Calculated properties

- slab model of the monoclinic Hf0.5Zr0.5O2 (011) surface (P21/c, free-standing, 8 cation layers), cations ordered in alternating Hf and Zr planes, 3 HCl per surface, in-plane cell area 38 Å²: r²SCAN+rVV10 (remark: not checked against measurements; some molecules are loosely bound and turn easily; sensitive to the arrangement of H) change from the bulk in the spacing between cation layers 1 and 2 (counted from the face with the higher vacuum level) 0.6 %, change from the bulk in the spacing between cation layers 2 and 3 (counted from the face with the higher vacuum level) -0.8 %, change from the bulk in the spacing between cation layers 3 and 4 (counted from the face with the higher vacuum level) 1.8 %, change from the bulk in the spacing between cation layers 4 and 5 (counted from the face with the higher vacuum level) -0.3 %, change from the bulk in the spacing between cation layers 5 and 6 (counted from the face with the higher vacuum level) 2.7 %, change from the bulk in the spacing between cation layers 6 and 7 (counted from the face with the higher vacuum level) -2.4 %
- the reactant complex of the gas-phase protolysis IrCl(CO)3 + (CH3)2NNH2 → Ir(CH3N(CH3)NH)(CO)3 + HCl, singlet: r²SCAN-D4//ωB97X-D3(BJ) (remark: not checked against measurements) enthalpy at 298 K relative to the separated reactants -47.1 kJ/mol
- clean Ge(001)-(2×1) surface, εxx = εyy = −3.0%, neutral N atom on Ge's site, surface cell area 1.20 nm²: HSE06-D3(BJ)//r²SCAN+rVV10 (remark: r2SCAN+rVV10 missed its lab check; its electronic state is in doubt; may include the trapping of the dopant's carrier) segregation energy from the ninth atomic layer to the top atomic layer (negative if favourable) -1.96 eV, segregation energy from the ninth atomic layer to the third atomic layer (between the dimer rows) (negative if favourable) -0.02 eV, segregation energy from the ninth atomic layer to the fourth atomic layer (between the dimer rows) (negative if favourable) 0.07 eV, segregation energy from the ninth atomic layer to the fourth atomic layer (under a dimer row) (negative if favourable) -0.96 eV, segregation energy from the ninth atomic layer to the sixth atomic layer (negative if favourable) -0.13 eV
- MgZn3Se4 (space group P-43m), Ir on Mg's site, an ordered alloy: r²SCAN with HSE06 band edges lowest stable charge -1 e